DFT results

compound & space group & functional & formation energy from the elements [eV atom⁻¹] \\
\hline
monoclinic C3H5CuIN3S & P2_1/c, #14 & r2SCAN+rVV10 & -0.09 \\
Sr3Ni4Sn4 & I-43m & r2SCAN & -0.43 \\
monoclinic AlYSrSe4 & P2_1/m, #11 & r2SCAN+rVV10 & -1.80 \\
K2CoBr5 & I4mm & r2SCAN+U+rVV10 & -1.17 \\